{"compound": "Cs4MgF6", "space_group": "R-3c, no. 167", "method": "the Bethe-Salpeter equation (on r2SCAN's bands)", "Bethe-Salpeter binding energy Eb of the first singlet exciton [eV]": 1.132, "singlet–triplet exchange splitting of the lowest exciton [meV]": 91.4, "energy of the first non-dark singlet exciton relative to the lowest singlet [meV]": 0.000, "energy of the first bright exciton relative to the lowest singlet exciton [meV]": 0.000}
{"compound": "Sr3Zn4", "space_group": "Immm, no. 71", "method": "DFT (r2SCAN)", "ΔEf [eV atom⁻¹]": -0.22}